DFT results

formula	symmetry	case	theory	remark	energy of formation [eV]
AgReO4	I41/a	neutral O vacancy, 24-atom cell, from the pure elements	PBEsol	-	3.4
SnSi3O8	Cmmm	neutral O interstitial, 24-atom cell, from the pure elements	PBEsol	-	2.6
HfFeGe	P31m	neutral Ge vacancy (next to 6 Fe and 3 Hf), 27-atom cell, from the pure elements	r²SCAN	doubtful: it includes the strain energy of another functional's geometry	-0.2
Mo3S4Se2	-	S_Se (q = 0) (site 2 of 2) in a sheet, pure-element reservoirs, 27-atom supercell	RPBE	doubtful: it includes the strain energy of another functional's geometry	-0.4
ordered Ba0.5Sr0.5TiO3	R3m	V_Sr (q = 0), pure-element reservoirs, 40-atom supercell	revPBE	doubtful: it includes the strain energy of another functional's geometry	8.3
NbWTe4 (niobium tungsten telluride)	P-6m2	V_Te (q = 0) (next to 3 Nb), pure-element reservoirs, 24-atom supercell	PBE	doubtful: it includes the strain energy of another functional's geometry	1.7
2H-MoSSe	-	V_Se (q = 0), pure-element reservoirs, 24-atom supercell	LDA	-	2.9
Ba2LaTaO6 (barium lanthanum tantalum oxide)	R-3	V_Ba (q = 0), pure-element reservoirs, 40-atom supercell	PBE	doubtful: it includes the strain energy of another functional's geometry	7.5
IrPt2Ni5Si8 (iridium platinum nickel silicide)	Pm	Pt_Ni (q = 0) (site 2 of 5), pure-element reservoirs, 32-atom supercell	SevenNet-l3i5 (machine-learned potential)	-	-0.4
zinc-blende AlAs	F-43m	neutral Al vacancy, 32-atom cell, As-rich	PBE	-	3.1
ordered Hf0.5Zr0.5SiO4	Pm	V_Si (q = 0) (site 2 of 2), pure-element reservoirs, 24-atom supercell	PBE	-	13.5
ordered LiCl0.5I0.5	R-3m	V_I (q = 0), pure-element reservoirs, 28-atom supercell	MACE-MPA-0 (machine-learned potential)	-	2.1
ordered Sn0.1Si0.4Ge0.5	I-4m2	V_Ge (q = 0) (site 1 of 3), pure-element reservoirs, 30-atom supercell	r²SCAN+rVV10	-	1.5
TaSiC2	P3m1	neutral Si vacancy, 36-atom cell, from the pure elements	PBEsol	-	3.7
SnGe10Si	Pm	V_Ge (q = 0) (site 10 of 10), pure-element reservoirs, 24-atom supercell	PBEsol	doubtful: it includes the strain energy of another functional's geometry	1.4
ordered W0.75Mo0.25S2	P-6m2	H_i (q = 0), pure-element reservoirs, 48-atom supercell	r²SCAN+D3(BJ)-ATM	-	1.8
t-Se	-	H_i (q = 0), pure-element reservoirs, 27-atom supercell	SevenNet-l3i5+D3(BJ) (machine-learned potential)	-	0.5
In2AlSbAs2	P3m1	V_Sb (q = 0), pure-element reservoirs, 24-atom supercell	LDA	doubtful: it includes the strain energy of another functional's geometry	1.9
MgAl3	Cmmm	neutral Al vacancy (next to 8 Al and 4 Mg), 32-atom cell, Al-rich	PBEsol	-	1.0
ordered MoS0.25Se1.25Te0.5	Pm	S_Te (q = 0) (site 1 of 2), pure-element reservoirs, 24-atom supercell	LDA	-	-1.6
Sn2Si4C5Ge	Pm	C_Sn (q = 0) (4-fold site), pure-element reservoirs, 24-atom supercell	LDA	doubtful: it includes the strain energy of another functional's geometry	2.3
ordered Ta0.5Nb0.5As0.5P0.5	Imm2	V_P (q = 0), pure-element reservoirs, 36-atom supercell	SevenNet-0 (machine-learned potential)	-	3.1
Ga4NP3	P-4m2	P_i (q = 0), pure-element reservoirs, 32-atom supercell	PBEsol	doubtful: it includes the strain energy of another functional's geometry	1.7
TiSnSe4 (titanium tin selenide)	P3m1	V_Se (q = 0) (site 3 of 4), pure-element reservoirs, 24-atom supercell	PBEsol	doubtful: it includes the strain energy of another functional's geometry	1.2
CuAu-ordered In0.5Al0.5As	-	V_In (q = 0), referenced to the elemental phases, 32 atoms per supercell, biaxial ε∥ = -2.4% in (001)	LDA	doubtful: it includes the strain energy of another functional's geometry	3.1
Sc7Cl10	C2/m	neutral Sc vacancy (site 3 of 4), 51-atom cell, Cl-rich	vdW-DF-C09	doubtful: it includes the strain energy of another functional's geometry	-3.3
Zr3WTiC5 (zirconium tungsten titanium carbide)	R3m	W_Zr (q = 0) (site 2 of 3), pure-element reservoirs, 30-atom supercell	PBE	doubtful: the cells may differ in a second way, such as a distortion that only some of them made, so their differences needn't come from the stated change	1.4
In3P2As	P3m1	V_In (q = 0) (site 4 of 6), pure-element reservoirs, 36-atom supercell	PBE+D3	doubtful: it includes the strain energy of another functional's geometry	3.2
ordered ZnSe0.5Te0.5	P3m1	V_Se (q = 0) (site 1 of 3), pure-element reservoirs, 36-atom supercell	PET-OMat-S (machine-learned potential)	-	3.1
ordered Cd0.5Hg0.5S	R3m	V_S (q = 0) (next to 1 Cd and 3 Hg), pure-element reservoirs, 28-atom supercell	r²SCAN	-	1.8
CdMnTe2 (cadmium manganese telluride)	Cm	V_Te (q = 0) (next to 1 Cd and 3 Mn), pure-element reservoirs, 32-atom supercell	PET-OMat-S (machine-learned potential)	-	2.9
Ba2SrHfTi2O9	P3m1	Sr_i (q = 0), pure-element reservoirs, 30-atom supercell	WC	doubtful: it includes the strain energy of another functional's geometry	3.8